Computed values

RuO2 (Pa-3)
functional: r²SCAN+D3
spin moment of Ru: 0.52 μB